DFT results

Calculations on Mg2ZnTe3 (Cmc2_1) with r2SCAN meta-GGA yield a formation energy of -0.89 eV per atom. With r2SCAN+rVV10, for one domain at 0 K, we obtain for orthorhombic GeS2 a size of the longitudinal piezoelectric coefficient d along c of 1.3 pC/N. With r2SCAN meta-GGA, we obtain for Ca2Ni7P4 (Pmn2_1) a width of the hyperbolic range of photon energy of 0.00 eV, a chroma C* of 11, a lightness L* of 76, a redness a* of 0.00, a yellowness b* of 11 and a least plasma energy over polarisations of 1.34 eV. With r2SCAN+rVV10, we obtain for the (310) surface of La2O2(SO4) (C2/c) an ionization energy of 6.38 eV. Calculations on α-NaFeO2 with PBEsol+DMFT at 600 K with no U on the anions, paramagnetic, at long wavelengths yield a long-wave refractive index by DMFT of 1.798. Calculations on ordered Mg0.75Zn0.25S (P-43m) with r2SCAN meta-GGA yield an electronic permittivity by r2SCAN of 4.13. With r2SCAN+rVV10, we obtain for Sb8Se3S9 (P-1) a volume of 25.4 Å³ per atom. With HSE06 hybrid DFT, we obtain for Na3MoN3 (Cc) a calculated band gap of 2.55 eV. Calculations on the (110) surface of Mn3Fe (Immm) with r2SCAN meta-GGA yield a surface energy of 2.14 J/m². With the Boltzmann equation for a metal (on r2SCAN's electron-phonon coupling, with PBEsol's spin-orbit correction), we obtain for TlSc4N3 (P6_3/mmc) a mean free path of electrons at 300 K in r2SCAN, with any correction for spin-orbit coupling of 15.6 nm, a phonon-limited resistivity at 300 K of 14.81 μΩ cm, a resistivity at 300 K of a square wire 8 nm wide in r2SCAN, with any correction for spin-orbit coupling of 21.1 μΩ cm, a Drude lifetime of the electrons at 300 K in r2SCAN, with any correction for spin-orbit coupling of 24.3 fs, a ratio of the highest to the lowest resistivity by direction in r2SCAN, with any correction for spin-orbit coupling of 24.08 and a phonon-limited resistivity at 300 K along the best direction in r2SCAN, with any correction for spin-orbit coupling of 10.08 μΩ cm. With Boltzmann equation in r2SCAN, we obtain for GeSi3O8 (P3221) a share of the lattice thermal conductivity that is tunnelling between modes at 300 K by the Boltzmann equation in r2SCAN of 13.00 %, a ratio of the best direction's lattice thermal conductivity to the worst's at 300 K by the Boltzmann equation in r2SCAN of 2.34, a lattice thermal conductivity in its worst direction at 300 K by the Boltzmann equation in r2SCAN of 3.38 W/(m K), a mean width of the phonons, as a share of their frequency, in r2SCAN at 300 K of 1.7 % and a mean lattice thermal conductivity in r2SCAN at 300 K of 4.89 W/(m K). With r2SCANh, we obtain for garnet-type Ca3In2Si3O12 an electronic permittivity of 3.13 and a lowest optical vibration at Γ of 97 cm⁻¹.